[r²SCAN] Bi₂Hf₆Os [#189]: mass density = 14.13 g/cm3, formation energy with respect to competing phases = 9 meV atom⁻¹, cohesive energy = 5.95 eV/atom, Fermi-level density of states = 0.58 per eV per atom
[r²SCAN+rVV10] palladium(II) sulfite (PdSO₃) [#11]: mass density = 4.44 g/cm3, formation energy with respect to competing phases = 53 meV atom⁻¹, cohesive energy = 4.20 eV/atom
[PBEsol] AuLa₄ [#12]: mass density = 8.06 g/cm3, formation energy with respect to competing phases = 53 meV atom⁻¹, Fermi-level density of states = 1.24 per eV per atom
[r²SCAN+rVV10] Se₄TeZn₅ [#119]: mass density = 5.42 g/cm3, formation energy with respect to competing phases = 14 meV atom⁻¹, cohesive energy = 2.91 eV/atom
[r²SCAN+rVV10] stannic sulfide (SnS₂) [#227]: mass density = 4.36 g/cm3, formation energy with respect to competing phases = -81 meV atom⁻¹, cohesive energy = 3.69 eV/atom; vs measured: SnS2 (P-3m1): cohesive energy 3.49 eV per atom (heats of formation); SnS2 (α): density 4.5 g/cm³
[r²SCAN] AgCdZr [#194]: mass density = 8.63 g/cm3, formation energy with respect to competing phases = 55 meV atom⁻¹, cohesive energy = 3.28 eV/atom, Fermi-level density of states = 0.57 per eV per atom
[r²SCAN+U] CoO₈W₂Y [#2]: mass density = 7.64 g/cm3, formation energy with respect to competing phases = 8 meV atom⁻¹
[r²SCAN] GeMg₂Rh [#216]: mass density = 5.95 g/cm3, formation energy with respect to competing phases = 227 meV atom⁻¹, cohesive energy = 3.48 eV/atom, Fermi-level density of states = 0.42 per eV per atom
[r²SCAN] Na2NiO3 [C2/m]: mass density = 4.24 g/cm3, formation energy with respect to competing phases = -27 meV atom⁻¹, cohesive energy = 3.93 eV/atom
[r²SCAN] Zr2Cu2Ga3 [Cmcm]: mass density = 7.54 g/cm3, formation energy with respect to competing phases = 9 meV atom⁻¹, cohesive energy = 4.46 eV/atom, Fermi-level density of states = 0.25 per eV per atom
[r²SCAN] Aurivillius-phase Bi₂La₂O₁₂Ti₃: mass density = 7.12 g/cm3, formation energy with respect to competing phases = 2 meV atom⁻¹, cohesive energy = 6.17 eV/atom
[r²SCAN+rVV10] CuS₃Sb [#14]: mass density = 4.06 g/cm3, formation energy with respect to competing phases = 152 meV atom⁻¹, cohesive energy = 3.37 eV/atom
[r²SCAN] Ca₂LaSi₄ [#71]: mass density = 3.47 g/cm3, formation energy with respect to competing phases = 3 meV atom⁻¹, cohesive energy = 4.47 eV/atom, Fermi-level density of states = 0.41 per eV per atom
[r²SCAN+rVV10] dicesium nickel ferrocyanide (Cs₂NiFe(CN)₆) [#225]: mass density = 3.39 g/cm3, formation energy with respect to competing phases = 18 meV atom⁻¹, cohesive energy = 5.62 eV/atom
[r²SCAN] rock-salt tantalum(IV) carbide: mass density = 14.43 g/cm3, formation energy with respect to competing phases = -30 meV atom⁻¹, cohesive energy = 8.47 eV/atom, Fermi-level density of states = 0.30 per eV per atom; vs measured: density 14.7 g/cm³ (ceramic, bulk density), cohesive energy 391 kcal/mol
[r²SCAN+U] Ca₈Fe₈La₈O₄₈SbSn₇ [#1]: mass density = 6.00 g/cm3, formation energy with respect to competing phases = 33 meV atom⁻¹